Computed values

Formula & Case & Functional & Remark & Harmonic wavenumber [cm-1] \\
\hline
hydroxylated α-cristobalite SiO2(101) (single silanols, 4.9 OH/nm²) & loss peak (mostly the free O-H stretch of hydrogen-bonded OH2 bonded to Mg) in the infrared difference spectrum (after less before, reacting groups only, field normal to the surface, 20 cm-1 line width) of the step Mg-O-H* + Hf(NMe2)4 → Mg-O-Hf(NMe2)3* + HNMe2 (earlier: MgCp2 binds at O-H and loses Cp as CpH, then H2O replaces the grafted group's Cp with OH, releasing CpH), cell area 1.6 nm² & r2SCAN+rVV10 & such values missed their lab check in r2SCAN+rVV10; other bonds also changed, which the equation doesn't show; the product may have lower forms & 3831 \\